[r2SCAN meta-GGA] tetragonal Sr4SbAs (P4/mmm): formation energy = -1.0 eV/atom
[r2SCAN meta-GGA] orthorhombic CuHg7 (Fmmm): formation energy = 0.1 eV/atom